- oxygen vacancy in 3:1:2 amorphous In-Ga-Zn oxide (In:Ga:Zn cation ratio), realization no. 3 of the 168-atom cell: DD-PBE0 + transition-state theory with r²SCAN prefactors (remark: a learned potential made the glass; not checked against measurements; corrected for the glass's own relaxation) log10 of the diffusion pre-exponential factor D_0 in cm²/s, charge state +2, 100 to 400 °C -1.5
- hexagonal boron nitride, carbon-oxygen pair (C_B–O_N), at the measured lattice, charge 0, atom: B with 1 O at 1.39 Å and 2 N at 1.44 to 1.46 Å, 1.4 Å from the defect: HSE06 ΔSCF on r²SCAN geometries (remark: such values missed their lab check, which had only other elements) B 1s binding energy shift with respect to the pristine bulk 0.87 eV
- Na₂Si₂O₅ glass, reaction Na-O + NH3 → Na-NH2 + H-O of one molecule with one Na-O bond, 3 typical bonds, averaged: r²SCAN+rVV10 (remark: this method missed its lab check on reaction energies; a learned potential made the glass; the search is unsure in glasses with a metal; many such bonds gave no path; at some sites the attacked bond doesn't fully break; at some sites it includes a lasting rearrangement of the glass) Δ_rE relative to the infinitely separated molecule and glass, negative if exoergic 1.46 eV
- Zn3 cluster adsorbed on monolayer MoTe₂, most stable cluster geometry obtained, surface reaction not included: PBEsol (remark: the same calculation in r2SCAN+rVV10 missed its lab check) binding energy per atom relative to isolated adatoms (positive = bound) 0.29 eV, reaction energy for cluster(N) → cluster(N−1) + isolated adatom, all adsorbed 0.60 eV, E_form per atom (vs. bulk metal) 1.09 eV, E_b = (E_slab + n E_atom − E_cluster/slab)/n 0.50 eV
- aluminium nitride, germanium-titanium pair (Ge_Al–Ti_Al), charge +1, spin 1/2, about Cs symmetry, nucleus: Al with 4 N at 1.88 to 1.91 Å, 3.02 Å from the atom with the most spin: r²SCAN on HSE06 geometries ²⁷Al quadrupolar coupling constant -2.18 MHz, Voronoi atomic spin population ρ 0.005 electrons
- monoclinic hafnium(IV) oxide in No. 14, titanium-yttrium pair (Ti_Hf–Y_Hf), lowest-energy structure taken separately for each charge: DD-r²SCAN (remark: not checked against measurements) lowest principal elastic dipole moment at charge -1 and E_F = E_v (positive sign: defect expands the lattice) -1.6 eV, middle eigenvalue of the elastic dipole tensor, charge state -1, E_F at the valence band maximum (positive for lattice expansion) 3.9 eV, highest elastic dipole principal value for the defect with charge -1, Fermi level at the top of the valence band (expansion positive) 9.1 eV
- monoclinic zirconium(IV) oxide in No. 14, magnesium-niobium pair (Mg_Zr–Nb_Zr), lowest-energy structure taken separately for each charge: DD-r²SCAN (remark: not checked against measurements) ΔV_rel (q = -1, E_F = E_V) -3.2 Å3, relaxation volume for q = -1, E_F at the CBM -3.5 Å3, gradient of formation energy against tensile biaxial strain, (001) plane, charge -1, p-type limit (E_F at VBM) 78 meV/%, strain derivative of the defect formation energy under uniaxial tension along [100], charge state -1, Fermi level at the VBM -18 meV/%
- HI* dissociation into H* and I* on the Si-terminated ZrSi₂ (021) slab, axes labelled so that c < a < b: rev-vdW-DF2 (remark: not checked against measurements) reaction energy at infinite separation of the adsorbed species -1.96 eV
- amorphous SnO2, reaction Sn-O + CH3OH → Sn-OCH3 + H-O of one molecule with one Sn-O bond, at one 2.11 Å bond picked as typical, with the attacked Sn bonded to 6 O, and the leaving O to 3 Sn at angles of 104° and 104° to the bond: PBE0-D3(BJ) on r²SCAN+rVV10 geometries (remark: the same calculation in r2SCAN+rVV10 missed its lab check on reaction energies; a learned potential made the glass; other bonds change too; the search is unsure in glasses with a metal; the molecule falls apart with no barrier; includes a lasting rearrangement of the glass) Δ_rE relative to the infinitely separated molecule and glass, negative if exoergic 3.35 eV
- Si–N bond cleavage in Si(CH₃)(NH₂)₂-NHSiH₃ (a cluster model of SiCN) by H₂F₃⁻ in aqueous solution, associative pathway, 3 additional explicit waters, etchant concentration 1 mol/L: ωB97M-V/SMD//B3LYP-D4 (remark: this method missed its lab check; in ωB97M-V/SMD it lies below a neighboring minimum, so is no barrier from that side) G(TS4) − G(separated reactants) for H transfer at 25 °C -31.3 kJ mol⁻¹
- 2H-MoS2 in P63/mmc, N on S's site next to a vacancy of S, 2H polytype, at the measured lattice, charge 0, Cs but nearly C3v symmetry, atom: the defect's N, with 3 Mo as neighbours: r2SCAN highest single-atom vibrational wavenumber with all other atoms frozen 668 cm^-1, middle principal Einstein frequency of the atom with the rest of the lattice held fixed 661 cm^-1, single-atom vibrational frequency in the softest direction with all other atoms frozen 421 cm^-1
- corundum (aluminum(III) oxide), manganese substitutional on aluminum, net spin moment: 4 μB for charge 0, 5 μB for charge -1: HSE06 (remark: such energies were too low in their lab check) E_em^vert (e⁻ capture, initial q = 0) 2.54 eV, vertical electron photoionization energy of the defect in charge state -1 5.85 eV, vertical optical emission energy, defect to valence band, charge -1 before capture 2.26 eV, E_abs for hole photoemission to the valence band from q = 0 (vertical) 5.57 eV